Simulation summary

| Formula | System | Functional | Remark | Initial-state As 3d XPS shift produced by the defect at a single atomic site 0.0 Å from its center [eV] | Initial-state Ga 2p core-level shift (CLS) in binding energy due to the defect for a single atom at 2.5 Å from its centre (lower in value of 2 inequivalent sites there) [eV] | Defect-induced initial-state Ga 2p binding-energy shift for one atom 2.5 Å from the defect center (higher-valued of 2 site types at that distance) [eV] | Initial-state As 3d XPS shift produced by the defect at a single atomic site 2.5 Å from its center [eV] | Initial-state Al 2p XPS shift produced by the defect at a single atomic site 3.0 Å from its center [eV] | Initial-state O 1s core-level shift (CLS) in binding energy due to the defect for a single atom at 3.3 Å from its centre (lower in value of 2 inequivalent sites there) [eV] |
|---|---|---|---|---|---|---|---|---|---|
| Al2O3 on As-terminated GaAs(001) | As dangling bond (backed by two Ga and one As) (charge -1; 1.2 Å into the GaAs from the interface; nearest its centre are As at 0.0 Å, Ga at 2.5 Å and As at 2.5 Å) in a stack | PBEsol on HSE06 geometries | atoms' shifts narrowly missed their lab check; one small model of the interface | -0.98 | -0.45 | -0.35 | -0.48 | -0.32 | -0.43 |